Simulation summary

| crystal | space group | method | result |
|---|---|---|---|
| MnEu2H6 | P-3m1, no. 164 | MACE-MPA-0 (machine-learned potential) | Hill shear modulus 36.62 GPa; Young's modulus (Voigt–Reuss–Hill average) 86.02 GPa; C11 119.5 GPa; C12 16.54 GPa; C13 17.77 GPa; C33 66.51 GPa |
| Mn3CrRe2 | R-3m, no. 166 | PET-OMat-S (machine-learned potential) | Hill shear modulus 124.0 GPa; Young's modulus (Voigt–Reuss–Hill average) 325.5 GPa; C11 455.3 GPa; C12 209.0 GPa; C13 200.5 GPa; C33 471.9 GPa |
| AlCuCo | Imma, no. 74 | EAM (force field) | Hill shear modulus 46.27 GPa; Young's modulus (Voigt–Reuss–Hill average) 123.0 GPa; isotropic Poisson ratio (VRH) 0.330; vL (polycrystal) 5.500 km s⁻¹; vt (polycrystal) 2.773 km s⁻¹; Debye temperature from elastic constants 386.4 K |
| Al3Ir7 | C2/m, no. 12 | MACE-MPA-0 (machine-learned potential) | Hill shear modulus 101.6 GPa; Young's modulus (Voigt–Reuss–Hill average) 274.3 GPa; isotropic Poisson ratio (VRH) 0.350; vL (polycrystal) 5.133 km s⁻¹; vt (polycrystal) 2.468 km s⁻¹; Debye temperature from elastic constants 341.1 K |
| PdNi5 | C2/m | EAM (force field) | Hill shear modulus 68.25 GPa; Young's modulus (Voigt–Reuss–Hill average) 180.1 GPa; isotropic Poisson ratio (VRH) 0.319; vL (polycrystal) 5.199 km s⁻¹; vt (polycrystal) 2.680 km s⁻¹; Debye temperature from elastic constants 394.1 K |
| AuRbCs4O2Se | P4/mmm, no. 123 | r2SCAN | Hill shear modulus 8.73 GPa; Young's modulus (Voigt–Reuss–Hill average) 23.11 GPa; C11 38.25 GPa; C12 8.77 GPa; C13 13.11 GPa |
| SrCaPd2Cd4Si2 | C2 | PET-OMAD-S (machine-learned potential) | Hill shear modulus 21.29 GPa; Young's modulus (Voigt–Reuss–Hill average) 57.70 GPa; isotropic Poisson ratio (VRH) 0.355; vL (polycrystal) 3.767 km s⁻¹; vt (polycrystal) 1.786 km s⁻¹; Debye temperature from elastic constants 216.6 K |
| PbZnCu2S2Se2 | P1, no. 1 | PET-OMat-S (machine-learned potential) | Hill shear modulus 20.42 GPa; Young's modulus (Voigt–Reuss–Hill average) 54.83 GPa; isotropic Poisson ratio (VRH) 0.343; vL (polycrystal) 3.884 km s⁻¹; vt (polycrystal) 1.900 km s⁻¹; Debye temperature from elastic constants 224.0 K |